Task: estimate the r²SCAN+rVV10 result for the reaction Al-O + H2S → Al-SH + H-O of one molecule with one Al-O bond in amorphous phase of Al2O3 (transition state for attack at the Al of one AlO5 unit, on a typical 1.82 Å bond whose leaving O is shared by 3 Al at 118° and 132° to it) (remark: a learned potential made the glass; other bonds change too; the attacked bond doesn't fully break).
Answer: Bader charge of the attacked Al 2.51 e, Bader charge of the leaving O -1.55 e, Bader charge of the molecule's S -0.45 e and Bader charge of the transferred H 0.34 e

Q: What does r²SCAN+rVV10 give for the reaction Al-O + HF → Al-F + H-O of one molecule with one Al-O bond in amorphous phase of HfAl2O5 (one typical site with d(Al–O) = 1.82 Å, CN(attacked Al) = 5 O, CN(leaving O) = 3 Al, ∠Al–O–Al = 98° and 132° to this bond, no molecule present yet) (remark: a learned potential made the glass)?
A: The Bader charge of the attacked Al is 2.52 e and the Bader charge of the leaving O is -1.66 e.

Task: estimate the r²SCAN+rVV10 result for the reaction Al-O + HF → Al-F + H-O of one molecule with one Al-O bond in amorphous phase of Al2SiO5 (precursor complex for attack at the Al of one AlO4 unit, on a typical 1.75 Å bond whose leaving O is shared by 3 Al at 93° and 146° to it) (remark: a learned potential made the glass).
Answer: Bader charge of the attacked Al 2.50 e, Bader charge of the leaving O -1.65 e, Bader charge of the molecule's F -0.83 e and Bader charge of the transferred H 0.74 e

Q: What does r²SCAN+rVV10 give for the reaction Al-O + H2O → Al-OH + H-O of one molecule with one Al-O bond in amorphous phase of Al3O3N (at one 1.79 Å bond picked as typical, with the attacked Al bonded to 2 O and 2 N, and the leaving O to 3 Al at angles of 89° and 131° to the bond, before the molecule comes) (remark: a learned potential made the glass)?
A: The Bader charge of the attacked Al is 2.46 e and the Bader charge of the leaving O is -1.67 e.

Task: estimate the r²SCAN+rVV10 result for the reaction Al-O + HF → Al-F + H-O of one molecule with one Al-O bond in amorphous phase of Zr2Al2O7 (at one 1.74 Å bond picked for a low transition state, with the attacked Al bonded to 4 O, and the leaving O to 2 Al and 1 Zr at angles of 115° and 129° to the bond, before the molecule comes) (remark: a learned potential made the glass).
Answer: Bader charge of the attacked Al 2.48 e and Bader charge of the leaving O -1.58 e

Q: What does r²SCAN+rVV10 give for the reaction Al-N + HCl → Al-Cl + H-N of one molecule with one Al-N bond in amorphous phase of AlN (at one 1.92 Å bond picked as typical, with the attacked Al bonded to 4 N, and the leaving N to 4 Al at angles of 102°, 106° and 124° to the bond, before the molecule comes) (remark: a learned potential made the glass)?
A: The Bader charge of the attacked Al is 2.40 e and the Bader charge of the leaving N is -2.39 e.